Simulation summary

reduced-density amorphous InGaZnO$_4$ (ρ = 5.24 g cm⁻³), In atom (neighbours O at 2.05, 2.10, 2.21, 2.24, 2.25 and 2.50 Å; nearest metal Ga at 3.08 Å; 5.94 Å from the defect) at an O vacancy with one H 2.5 Å away (charge 0; as H on metal; the missing O was bonded to 1 In, 1 Ga and 1 Zn; the metals nearest to the vacant site are In at 2.0 Å, Zn at 2.2 Å, In at 2.6 Å, Ga at 3.1 Å and Zn at 3.1 Å) by DFT (r2SCAN) (remark: a learned potential made the glass; this form is never the stable one in HSE06) → net s spin on the atom (in its PAW sphere) 0.001 electrons, net p spin on the atom (in its PAW sphere) 0.000 electrons, net d spin on the atom (in its PAW sphere) 0.000 electrons